DFT results

Within r2SCAN meta-GGA, GdCo2SiC (Cmcm, no. 63) is found to have a gadolinium electric field gradient (Vzz) of -7.13 ×10²¹ V/m², a η of the EFG at Gd of 0.57, a magnitude of e²qQ/h at the Gd site of 219 MHz, a highest Gd NQR frequency of 115 MHz, a cobalt electric field gradient (Vzz) of 4.29 ×10²¹ V/m² and a η of the EFG at Co of 0.23. VGeSi (P3212) was studied in r2SCAN meta-GGA, where its vanadium electric field gradient (Vzz) equals -1.84 ×10²¹ V/m², its η of the EFG at V equals 0.32, its magnitude of e²qQ/h at the V site equals 2.31 MHz, its highest V NQR frequency equals 0.490 MHz, its germanium electric field gradient (Vzz) equals -5.71 ×10²¹ V/m² and its η of the EFG at Ge equals 0.32. MgNi5Al6 (Cmmm, no. 65) was studied in r2SCAN meta-GGA, where its magnesium electric field gradient (Vzz) equals 0.10 ×10²¹ V/m², its η of the EFG at Mg equals 0.16, its magnitude of e²qQ/h at the Mg site equals 0.466 MHz and its highest Mg NQR frequency equals 0.139 MHz. Within r2SCAN+rVV10, RbNpCl2F6 (Immm, no. 71) is found to have a rubidium electric field gradient (Vzz) of -5.17 ×10²¹ V/m², a η of the EFG at Rb of 0.30, a magnitude of e²qQ/h at the Rb site of 16.7 MHz, a highest Rb NQR frequency of 8.48 MHz, a chlorine electric field gradient (Vzz) of 56.9 ×10²¹ V/m² and a η of the EFG at Cl of 0.05. Within r2SCAN meta-GGA, LaScP (P4/nmm, no. 129) is found to have a lanthanum electric field gradient (Vzz) of -0.26 ×10²¹ V/m², a η of the EFG at La of 0.00, a magnitude of e²qQ/h at the La site of 1.29 MHz, a highest La NQR frequency of 0.277 MHz, a scandium electric field gradient (Vzz) of -1.41 ×10²¹ V/m² and a η of the EFG at Sc of 0.00. Within r2SCAN meta-GGA, WCoRu2 (P4/mmm, no. 123) is found to have a ruthenium electric field gradient (Vzz) of 2.43 ×10²¹ V/m², a η of the EFG at Ru of 0.53, a magnitude of e²qQ/h at the Ru site of 27.0 MHz and a highest Ru NQR frequency of 7.72 MHz. Within r2SCAN meta-GGA, Y3Pd2PtSn3 (P-62m, no. 189) is found to have an yttrium electric field gradient (Vzz) of -1.58 ×10²¹ V/m², a η of the EFG at Y of 0.50, a palladium electric field gradient (Vzz) of 12.0 ×10²¹ V/m², a η of the EFG at Pd of 0.00, a magnitude of e²qQ/h at the Pd site of 192 MHz and a highest Pd NQR frequency of 57.5 MHz. Ag3SeS (C2/m, no. 12) was studied in r2SCAN meta-GGA, where its selenium electric field gradient (Vzz) equals 13.9 ×10²¹ V/m², its η of the EFG at Se equals 0.64, its sulfur electric field gradient (Vzz) equals 8.00 ×10²¹ V/m², its η of the EFG at S equals 0.23, its magnitude of e²qQ/h at the S site equals 13.4 MHz and its highest S NQR frequency equals 6.77 MHz. Tl2CuCo3F12 (P1) was studied in r2SCAN+U, where its copper electric field gradient (Vzz) equals -18.7 ×10²¹ V/m², its η of the EFG at Cu equals 0.18, its magnitude of e²qQ/h at the Cu site equals 99.7 MHz and its highest Cu NQR frequency equals 50.1 MHz. Ca2NiB10 (Pbam) was studied in r2SCAN meta-GGA, where its calcium electric field gradient (Vzz) equals 1.13 ×10²¹ V/m², its η of the EFG at Ca equals 0.52, its magnitude of e²qQ/h at the Ca site equals 1.11 MHz, its highest Ca NQR frequency equals 0.232 MHz, its nickel electric field gradient (Vzz) equals 7.24 ×10²¹ V/m² and its η of the EFG at Ni equals 0.18. Within r2SCAN+rVV10, Sr3GeTe4 (Pmn21) is found to have a germanium electric field gradient (Vzz) of 8.70 ×10²¹ V/m², a η of the EFG at Ge of 0.16, a magnitude of e²qQ/h at the Ge site of 41.2 MHz and a highest Ge NQR frequency of 6.86 MHz. CsBa2Co2F11 (I-4m2) was studied in r2SCAN+U, where its cesium electric field gradient (Vzz) equals -6.10 ×10²¹ V/m², its η of the EFG at Cs equals 0.00, its magnitude of e²qQ/h at the Cs site equals 0.506 MHz, its highest Cs NQR frequency equals 0.108 MHz, its cobalt electric field gradient (Vzz) equals 22.8 ×10²¹ V/m² and its η of the EFG at Co equals 0.20. CeRu2Al10 (Cmcm, no. 63) was studied in r2SCAN meta-GGA, where its ruthenium electric field gradient (Vzz) equals 2.36 ×10²¹ V/m², its η of the EFG at Ru equals 0.54, its magnitude of e²qQ/h at the Ru site equals 26.2 MHz and its highest Ru NQR frequency equals 7.49 MHz. Co2TaTe6 (C2/m) was studied in r2SCAN+rVV10, where its cobalt electric field gradient (Vzz) equals 1.90 ×10²¹ V/m², its η of the EFG at Co equals 0.33, its magnitude of e²qQ/h at the Co site equals 19.3 MHz, its highest Co NQR frequency equals 4.09 MHz, its tantalum electric field gradient (Vzz) equals -21.0 ×10²¹ V/m² and its η of the EFG at Ta equals 0.01. CaAg6Ga4 (P-6m2, no. 187) was studied in r2SCAN meta-GGA, where its calcium electric field gradient (Vzz) equals -0.69 ×10²¹ V/m², its η of the EFG at Ca equals 0.00, its magnitude of e²qQ/h at the Ca site equals 0.678 MHz and its highest Ca NQR frequency equals 0.145 MHz. Within r2SCAN meta-GGA, BaLaZrN3 (P2_1/m, no. 11) is found to have a barium electric field gradient (Vzz) of 17.6 ×10²¹ V/m², a η of the EFG at Ba of 0.86, a magnitude of e²qQ/h at the Ba site of 101 MHz, a highest Ba NQR frequency of 56.2 MHz, a lanthanum electric field gradient (Vzz) of -15.6 ×10²¹ V/m² and a η of the EFG at La of 0.36. Within r2SCAN+rVV10, Cs2GeS3 (C2/m) is found to have a germanium electric field gradient (Vzz) of -9.39 ×10²¹ V/m², a η of the EFG at Ge of 0.83, a magnitude of e²qQ/h at the Ge site of 44.5 MHz and a highest Ge NQR frequency of 6.98 MHz. La2ZrN2S2 (I4/mmm, no. 139) was studied in r2SCAN meta-GGA, where its sulfur electric field gradient (Vzz) equals -0.20 ×10²¹ V/m², its η of the EFG at S equals 0.00, its magnitude of e²qQ/h at the S site equals 0.343 MHz and its highest S NQR frequency equals 0.172 MHz. CrFeNi (I4mm, no. 107) was studied in r2SCAN meta-GGA, where its chromium electric field gradient (Vzz) equals -3.09 ×10²¹ V/m², its η of the EFG at Cr equals 0.00, its magnitude of e²qQ/h at the Cr site equals 11.2 MHz, its highest Cr NQR frequency equals 5.61 MHz, its iron electric field gradient (Vzz) equals -2.35 ×10²¹ V/m² and its η of the EFG at Fe equals 0.00. Within r2SCAN meta-GGA, MgHf4Pd15 (P4/mmm, no. 123) is found to have a magnesium electric field gradient (Vzz) of 0.22 ×10²¹ V/m², a η of the EFG at Mg of 0.00, a magnitude of e²qQ/h at the Mg site of 1.08 MHz and a highest Mg NQR frequency of 0.323 MHz. Within r2SCAN meta-GGA, K2ZnSnF6 (R-3, no. 148) is found to have a potassium electric field gradient (Vzz) of 1.06 ×10²¹ V/m², a η of the EFG at K of 0.00, a magnitude of e²qQ/h at the K site of 1.55 MHz, a highest K NQR frequency of 0.775 MHz, a zinc electric field gradient (Vzz) of 0.33 ×10²¹ V/m² and a η of the EFG at Zn of 0.00. LiAc3Cr2O9 (C2, no. 5) was studied in r2SCAN+U, where its lithium electric field gradient (Vzz) equals -0.039 ×10²¹ V/m², its η of the EFG at Li equals 0.62, its magnitude of e²qQ/h at the Li site equals 0.038 MHz, its highest Li NQR frequency equals 0.020 MHz, its chromium electric field gradient (Vzz) equals -8.31 ×10²¹ V/m² and its η of the EFG at Cr equals 0.14. Within r2SCAN meta-GGA, Sr12Ag5In (Immm, no. 71) is found to have an indium electric field gradient (Vzz) of -6.56 ×10²¹ V/m², a η of the EFG at In of 0.71, a magnitude of e²qQ/h at the In site of 122 MHz and a highest In NQR frequency of 19.6 MHz. Within r2SCAN+U, CsKPuF6 (P-31c, no. 163) is found to have a cesium electric field gradient (Vzz) of 1.91 ×10²¹ V/m², a η of the EFG at Cs of 0.68, a magnitude of e²qQ/h at the Cs site of 0.159 MHz, a highest Cs NQR frequency of 0.032 MHz, a potassium electric field gradient (Vzz) of 1.74 ×10²¹ V/m² and a η of the EFG at K of 0.37.